Simulation summary

At the the study of doping limits (r2SCAN+rVV10, against HSE06's band edges) level, Ag₂GaAlTe₄ in No. 82 shows a n-type doping limit below the conduction-band bottom of 0.779 eV and a p-type doping limit above the valence-band top of -0.23 eV. At the the study of doping limits (r2SCAN, against HSE06's band edges) level, SrZn₂As₂ in No. 164 shows a n-type doping limit below the conduction-band bottom of 0.01 eV and a p-type doping limit above the valence-band top of -0.95 eV. According to the study of doping limits (r2SCAN+rVV10, against HSE06's band edges), Mg₃ZnSe₄ in No. 215 has a n-type doping limit below the conduction-band bottom of -0.13 eV. At the the study of doping limits (r2SCAN+rVV10, against HSE06's band edges) level, InAlSb₂ in No. 115 shows a n-type doping limit below the conduction-band bottom of -0.08 eV and a p-type doping limit above the valence-band top of -0.55 eV. According to the study of doping limits (r2SCAN+rVV10, against HSE06's band edges), CaCd₂Se₂S in No. 36 has a n-type doping limit below the conduction-band bottom of 0.09 eV, a p-type doping limit above the valence-band top of 0.31 eV and a lower doping limit of 0.09 eV. At the the study of doping limits (r2SCAN, against HSE06's band edges) level, gallium sesquitelluride in No. 9 shows a n-type doping limit below the conduction-band bottom of 0.17 eV and a p-type doping limit above the valence-band top of -0.18 eV. According to the study of doping limits (r2SCAN+rVV10, against HSE06's band edges), Tl2CdGeTe4 in I-42m has a n-type doping limit below the conduction-band bottom of 0.01 eV and a p-type doping limit above the valence-band top of -0.09 eV. According to the study of doping limits (r2SCAN+rVV10, against HSE06's band edges), Cd₅Te₄Se in No. 156 has a n-type doping limit below the conduction-band bottom of -0.549 eV and a p-type doping limit above the valence-band top of -0.41 eV. At the the study of doping limits (r2SCAN+rVV10, against HSE06's band edges) level, Y₂CI₂ in No. 166 shows a n-type doping limit below the conduction-band bottom of -0.46 eV and a p-type doping limit above the valence-band top of 0.84 eV. According to the study of doping limits (r2SCAN, against HSE06's band edges), PbGa₂O₅ in No. 63 has a n-type doping limit below the conduction-band bottom of 0.26 eV and a p-type doping limit above the valence-band top of 1.50 eV. According to the study of doping limits (r2SCAN+rVV10, against HSE06's band edges), AgCuIn2Te4 in I-42m has a n-type doping limit below the conduction-band bottom of 0.06 eV and a p-type doping limit above the valence-band top of -0.20 eV. At the the study of doping limits (r2SCAN, against HSE06's band edges) level, Al₄SnC₄ in No. 186 shows a n-type doping limit below the conduction-band bottom of 1.92 eV, a p-type doping limit above the valence-band top of 0.41 eV and a higher doping limit of 1.92 eV.